DFT results

formula; symmetry; system; theory; result
monoclinic HfO2; P21/c; C–Si complex (C_O–Si_Hf), charge +4, at a 3-fold site of O, C1 symmetry, local vibrational mode: the 2nd highest of 3, mainly a stretch of O-C; r²SCAN; "fractional contribution of the defect's carbon atom to the kinetic energy of the mode 0.67; squared amplitude of the normalised mass-weighted eigenvector on one O atom at a distance of 1.30 Å from the defect C 0.30"
alpha-quartz SiO2; P3221; S–H complex (S_O–H_i), charge +1, C1 symmetry, local vibrational mode: the highest of 2, mainly a stretch of S-H; r²SCAN; "fractional contribution of the defect's hydrogen atom to the kinetic energy of the mode 0.97; squared amplitude of the normalised mass-weighted eigenvector on one S atom at a distance of 1.36 Å from the defect H 0.03; inclination to the c axis of the motion of the hydrogen atom in the defect 45 degrees"